Calculated properties

Compound, Space group, Theory, Total magnetic moment per atom [μB/atom]
BaThSb2, "R-3m, rhombohedral", r2SCAN+rVV10, 0.0